First-principles data

Crystal & Space group & System & Method & Formation energy [eV] \\
\hline
Ga$_7$NP$_2$As$_4$ & P1 & neutral gallium vacancy (VGa) (site 3 of 7), 28-atom simulation cell, with respect to the elemental phases & r²SCAN & 3.7 \\